Crystal, Symmetry, Method, net magnetic moment μ [μ_B/atom]
YGdO₃, "P3m1, no. 156", LDA (VWN), 1.40